pristine (0001) facet of Re, ordered monolayer of the thiol C18H38S (R-SH → RS* + ½ H2, R = octadecyl), grafting density 3.81 molecules/nm², 1 per simulation cell; optB88-vdW on rev-vdW-DF2 geometries (remark: not checked against measurements; noisy by about 0.05 eV); bare-surface work function Φ<sub>0</sub> 5.26 eV
bare Ag(111), ordered monolayer of the amine C4H11N (R-NH2 → RNH2*, R = butyl), 5.56 molecules per nm², 2 per cell; BEEF-vdW on rev-vdW-DF2 geometries (remark: not checked against measurements); bare-surface work function Φ<sub>0</sub> 4.65 eV
bare TiN(100), ordered monolayer of the sulfonic acid C6H6O3S (R-SO3H → RSO3* + ½ H2, R = phenyl), 4.48 molecules per nm², 2 per cell; optB88-vdW on rev-vdW-DF2 geometries (remark: not checked against measurements; noisy by about 0.05 eV); bare-surface work function Φ<sub>0</sub> 3.19 eV
pristine (111) facet of Ir, ordered monolayer of the alkyne C6H10 (R-C≡CH → RCC* + ½ H2, R = butyl), grafting density 3.93 molecules/nm², 1 per simulation cell; r2SCAN+rVV10 on rev-vdW-DF2 geometries (remark: not checked against measurements); bare-surface work function Φ<sub>0</sub> 5.63 eV
adsorbate-free θ-phase TaN(0001) with Ta as the top layer, ordered monolayer of the carboxylic acid C9H18O2 (R-COOH → RCOO* + ½ H2, R = octyl), grafting density 5.38 molecules/nm², 2 per simulation cell; optB88-vdW on rev-vdW-DF2 geometries (remark: not checked against measurements; noisy by about 0.05 eV); bare-surface work function Φ<sub>0</sub> 5.27 eV
bare RuAl(110), ordered monolayer of the phosphonic acid C6H7O3P (R-PO(OH)2 → RPO3* + H2, R = phenyl), 3.19 molecules per nm², 2 per cell; BEEF-vdW on rev-vdW-DF2 geometries (remark: not checked against measurements; r2SCAN+rVV10's magnetism here may be an artefact); bare-surface work function Φ<sub>0</sub> 4.91 eV
pristine (110) facet of Cu, ordered monolayer of the phosphonic acid C4H11O3P (R-PO(OH)2 → RPO3H* + ½ H2, R = butyl), grafting density 3.19 molecules/nm², 2 per simulation cell; rev-vdW-DF2 (remark: not checked against measurements); bare-surface work function Φ<sub>0</sub> 4.73 eV
pristine (111) facet of Pt, ordered monolayer of the phosphonic acid C11H25O4P (R-PO(OH)2 → RPO3H* + ½ H2, R = 11-hydroxyundecyl), grafting density 4.28 molecules/nm², 2 per simulation cell; optB88-vdW on rev-vdW-DF2 geometries (remark: not checked against measurements; noisy by about 0.05 eV); bare-surface work function Φ<sub>0</sub> 6.00 eV
pristine (111) facet of Al, ordered monolayer of the carboxylic acid C12H24O2 (R-COOH → RCOO* + ½ H2, R = undecyl), grafting density 4.15 molecules/nm², 2 per simulation cell; rev-vdW-DF2 (remark: not checked against measurements); bare-surface work function Φ<sub>0</sub> 4.23 eV
bare RuO2(110), ordered monolayer of the phosphonic acid C6H7O3P (R-PO(OH)2 → RPO3H* + H*, R = phenyl, H* on a surface anion), 5.1 molecules per nm², 2 per cell; r2SCAN+rVV10 on rev-vdW-DF2 geometries (remark: not checked against measurements; r2SCAN+rVV10's magnetism here may be an artefact); bare-surface work function Φ<sub>0</sub> 5.61 eV
bare Co(0001), ordered monolayer of the thiol C12H10S (R-SH → RS* + ½ H2, R = biphenyl-4-yl), 3.81 molecules per nm², 2 per cell; optB88-vdW on rev-vdW-DF2 geometries (remark: not checked against measurements; noisy by about 0.05 eV); bare-surface work function Φ<sub>0</sub> 5.23 eV
pristine (111) facet of Ni, ordered monolayer of the amine C8H19N (R-NH2 → RNH2*, R = octyl), grafting density 5.5 molecules/nm², 2 per simulation cell; BEEF-vdW on rev-vdW-DF2 geometries (remark: not checked against measurements); bare-surface work function Φ<sub>0</sub> 5.28 eV